With GGA-PBE, we obtain for LiGd2SbO6 in P21/c a net spin moment of 0.0 μB/atom.

Calculations on dolomite calcium magnesium carbonate with diffusion Monte Carlo on cohesion (with LDA's fixed nodes) yield a DMC cohesive energy of 5.85 eV/atom.